{"formula": "YNb2Ru3", "sg": "P4/mmm", "xc": "GGA-PBEsol", "phonon-limited resistivity at 300 K [μΩ cm]": 66.8}